First-principles data

Crystal & Space group & Case & Method & Remark & CBM effective mass [m_0] \\
\hline
TeBr$_{3}$ & #8 & - & PBEsol+D3 & doubtful & 1.89 \\
potassium gold chloride K$_{5}$AuCl$_{4}$ & #12 & - & r²SCAN & - & 0.85 \\
Ge2In2S5 & P-3m1 & - & r2SCAN+rVV10 & - & 0.31 \\
BeZnSiGeAs$_{4}$ & #1 & - & r²SCAN & - & 0.34 \\
CSe$_{2}$ & #205 & - & rVV10 & - & 1.66 \\
C$_{2}$H$_{9}$N$_{5}$S$_{7}$ & #2 & - & rev-vdW-DF2 & - & 3.04 \\
C$_{6}$H$_{14}$N$_{4}$O$_{4}$Te$_{2}$ & #2 & - & SOGGA11 & doubtful & 3.85 \\
cadmium indium aluminum selenide CdInAlSe$_{4}$ & #82 & - & PBEsol & - & 0.15 \\
Ba3ZrTi2O9 & Amm2 & -1% biaxial strain in the (001) plane & PBEsol & - & 0.60 \\
indium fluoride InF$_{3}$ & #167 & - & mBJ & - & 0.66 \\
C2P2O6S2 & C2/c & at 6 GPa & r2SCAN+D4+SOC & - & 1.14 \\
BaCaNH & #186 & [0001] axis strained by +2.4%, remaining dimensions unchanged & r²SCAN & doubtful: two programs disagree under PBEsol & 2.81 \\